| formula | symmetry | case | theory | remark | A_iso(¹⁷⁷Hf) [MHz] | dipolar ¹⁷⁷Hf hyperfine coupling constant T (A∥ = a_iso + 2T) [MHz] |
|---|---|---|---|---|---|---|
| monoclinic HfO2 | P21/c | C on O's site next to Y on Hf's site, charge +2, spin 1/2, on the O site with 3 Hf at a mean 2.08 Å, about C1 symmetry, nucleus: Hf with 7 O at 2.09 to 2.20 Å, 2.92 Å from the atom with the most spin | r2SCAN on HSE06 geometries | the isotropic part lacks core polarization | 20.2 | 2.04 |